Computed values

When Rb2AuAl5Sb6 (rubidium gold aluminum antimonide) [#115] is calculated with r2SCAN meta-GGA, the calculated band gap is 0.0 eV.